When interstitial Rh in beta-Si3N4 (space group P63/m) (charge -2, spin 1/2, about C3h symmetry, nucleus: N with 3 Si at 1.73 to 1.74 Å, 5.43 Å from the atom with the most spin, mean of 6 alike) is calculated with r2SCAN on HSE06 geometries (remark: this charge is never the stable one; in a test radical the isotropic part was over 25% off the all-electron value), the ¹⁴N isotropic hyperfine coupling constant is 1.76 MHz and the ¹⁴N dipolar HFCC A$_{dip}$ (A∥ = A$_{iso}$ + 2A_dip) is 0.08 MHz.
We ran RPBE//rev-vdW-DF2 on SiH3 adsorbed on Si-terminated Mo3Si(110) precovered with 17.7 F per nm² (1.35 nm² cell) (remark: the same calculation in rev-vdW-DF2 missed its lab check on clean surfaces; the surface itself rearranges; the layer rearranges into a higher form than its reference, and a lower one may exist) and found that its formation energy referenced to gas-phase SiH$_{4}$ and H$_{2}$ is 2.03 eV and its change in adsorption energy relative to the clean surface (positive = weaker binding) is 2.71 eV.
We ran rev-vdW-DF2 on the Langmuir–Hinshelwood step Mo(acac)2* + O* → Mo(acac)* + CH$_{3}$C(O)$_{2}$CHC(CH$_{3}$)O* over Mo(111) (acac: acetylacetonate) (remark: this method missed its lab check) and found that its activation energy relative to the separately adsorbed reactants is 1.47 eV.
When an O atom (bonded to 2 In and 1 Ga; 1.56 Å from the defect) at interstitial H (charge -1; as a hydroxyl; nearest metals Zn at 2.3 Å, In at 2.5 Å, Zn at 2.6 Å, In at 2.8 Å and In at 2.8 Å) in amorphous mixed oxide of indium, gallium and zinc in the atomic proportions 2:1:3 is calculated with r²SCAN (remark: not checked against measurements; a learned potential made the glass; it may ionize in a larger cell; metals trap two of the electrons, and in HSE06 such forms are almost never as stable as charge +1; without the cell's charged background, about 0.2 eV higher per unit of positive charge; with the core hole its sign may differ), the initial-state O 1s core-level binding energy shift relative to the O average in the defect-free film is -0.45 eV and the initial-state ΔBE(O 1s) vs. the same atom without the defect is 0.08 eV.